Simulation summary

formula & space group & case & theory & remark & result \\
\hline
V4AuCuC2 & P-6m2 & (11-20) surface, 7.2 Å film & r2SCAN & - & density of states within about 0.2 eV of the Fermi level 0.836 states/eV per atom \\
LiCuIn$_{4}$AsPS$_{4}$ & #31 & - & PBEsol+D3 & doubtful: it includes the strain energy of another functional's geometry & formation energy -0.59 eV/atom \\
In6Al3GaP4As6 & Pm & - & HSE06 & - & energy of mixing from In3Ga2P2As3 and In3Al2P2As3 in the R3m structure -1.807 meV/atom \\
Tl2ReCl6 & Fm-3m & (111) surface, 11.2 Å film & PBEsol & not the ground state & largest spin moment on one atom 1.863 μB \\
KTlCl$_{2}$ & #123 & - & HSE06 & - & theoretical widest gap near the Fermi level 2.953 eV; theoretical gap between filled and empty levels 2.953 eV \\
SrPdCuAsSb (100) & #129 & 6.8-Å-thick slab & r2SCAN & - & work function 3.93 eV \\
MgYCoCu$_{3}$ & #160 & - & PBEsol & - & formation energy -0.18 eV/atom \\
Au$_{5}$AgZn$_{4}$ & #123 & - & r2SCAN & - & lattice constant a 3.068 Å; lattice constant c 16.97 Å; density 14.07 g/cm³; mean distance to the nearest neighbour 2.730 Å; shortest distance between two atoms 2.690 Å \\